- Ta2Nb4C5 [C2/m]: r²SCAN density 9.86 g/cm³, energy above competing phases -8 meV/atom, cohesive energy 7.96 eV/atom, states at Fermi level 0.35 per eV per atom
- antiperovskite Mn3InN [Pm-3m]: r²SCAN density 7.09 g/cm³, energy above competing phases -21 meV/atom, cohesive energy 3.71 eV/atom, states at Fermi level 0.52 per eV per atom
- AgTaWO6 [R3]: r2SCAN+U density 8.14 g/cm³, energy above competing phases 25 meV/atom
- minrecordite (CaZn(CO3)2): r2SCAN+rVV10 density 3.54 g/cm³, energy above competing phases 6 meV/atom, cohesive energy 5.69 eV/atom; vs observed: density = 3.445 g/cm³ (minrecordite, calculated from measured cell, X-ray density)